Within PET-OMat-S (machine-learned potential), tetragonal Rb2SCl4Br2 [I4/mmm, No. 139] is found to have an incompressibility of 8 GPa.

tetragonal B5N4P [I-4m2, No. 119] was studied in MACE-MPA-0 (machine-learned potential) (remark: doubtful: it relaxed to a cell whose proportions differ from the given one's by over 8%), where its incompressibility equals 324 GPa.

Within DFT-HSE06, ScAgGe2 [P4/nmm] is found to have an incompressibility of 90 GPa.

Within PET-OMat-S (machine-learned potential), tetragonal TiNi2Pt [P4/mmm, No. 123] is found to have an incompressibility of 215 GPa.

tetragonal Ca2PdH4 [I4/mmm, No. 139] was studied in DFT-PBEsol, where its incompressibility equals 52 GPa.

Within MACE-MPA-0 (machine-learned potential), monoclinic Co3Ni2Cu2 [C2/m, No. 12] is found to have an incompressibility of 182 GPa.

Within DFT-PBEsol, tetragonal CaCoNiGe2 [I-4m2, No. 119] is found to have an incompressibility of 100 GPa.

TiMo5 [Cmmm] (on the lattice of HfMo5) was studied in DFT-PBEsol, where its incompressibility equals 207 GPa.

Within PET-OMAD-S (machine-learned potential), tetragonal MgSnTe2 [P4/nmm, No. 129] is found to have an incompressibility of 46 GPa.

orthorhombic Zr2TiGe6 [C222, No. 21] was studied in PET-OMat-S (machine-learned potential), where its incompressibility equals 107 GPa.

Within PET-OMat-S (machine-learned potential), rhombohedral V3Cr3Ge2 [R32, No. 155] is found to have an incompressibility of 203 GPa.

orthorhombic CsRb3P2F10 [Pmm2, No. 25] was studied in DFT-r2SCAN, where its incompressibility equals 20 GPa.

Within DFT-PBEsol, rhombohedral La3In3ZrTe8 [R-3m, No. 166] (with the lattice vectors of Y3In3ZrTe8) is found to have an incompressibility of 34 GPa.

Within DFT-PBEsol, cubic MnIrCoGe [F-43m, No. 216] is found to have an incompressibility of 235 GPa.

Within DFT-PBEsol, tetragonal La2RhCuB2N2 [P-4m2, No. 115] is found to have an incompressibility of 165 GPa.

Within PET-OMAD-S (machine-learned potential), rhombohedral MgPb3S4 [R-3m, No. 166] is found to have an incompressibility of 58 GPa.

hexagonal HfTe2 [P63mc, No. 186] was studied in rev-vdW-DF2, where its incompressibility equals 26 GPa.

Within PET-OMat-S (machine-learned potential), hexagonal LaTlSeTe [P-6m2, No. 187] (with the lattice vectors of YTlSeTe) is found to have an incompressibility of 47 GPa.

Within PET-OMat-S (machine-learned potential), monoclinic RhCuAl4 [C2/m, No. 12] is found to have an incompressibility of 125 GPa.

tetragonal ZrCoGe2 [P4/nmm, No. 129] was studied in SevenNet-0 (machine-learned potential), where its incompressibility equals 100 GPa.

Within DFT-PBEsol, tetragonal SrMoFeP2 [I-4m2, No. 119] is found to have an incompressibility of 88 GPa.

Mn2HfMoO8 [Cmmm] was studied in DFT-PBEsol, where its incompressibility equals 235 GPa.

tetragonal TiNb4 [I4/m, No. 87] was studied in DFT-PBEsol, where its incompressibility equals 165 GPa.

Within DFT-HSE06, tetragonal LaCrRh6 [P4/mmm, No. 123] is found to have an incompressibility of 193 GPa.

tetragonal Li3BiO4 [I-42m, No. 121] was studied in PET-OMat-S (machine-learned potential), where its incompressibility equals 54 GPa.

Within PET-OMat-S (machine-learned potential), hexagonal ScAgNiGa [P63mc, No. 186] is found to have an incompressibility of 104 GPa.

Within DFT-PBEsol, trigonal Y2S3 [P-3m1, No. 164] is found to have an incompressibility of 73 GPa.

Within SevenNet-l3i5 (machine-learned potential), tetragonal Co2As [I4/mmm, No. 139] is found to have an incompressibility of 155 GPa.

Within PET-MAD-S 1.6 (machine-learned potential), tetragonal CuTlSeS [P-4, No. 81] is found to have an incompressibility of 62 GPa.

cubic CaPbY4O8 [F-43m, No. 216] was studied in DFT-PBEsol, where its incompressibility equals 119 GPa.

Within SevenNet-l3i5 (machine-learned potential), orthorhombic Co6Al5Si [Cmmm, No. 65] is found to have an incompressibility of 185 GPa.

tetragonal OsNi12Ga3 [P4/mmm, No. 123] was studied in MACE-MPA-0 (machine-learned potential), where its incompressibility equals 188 GPa.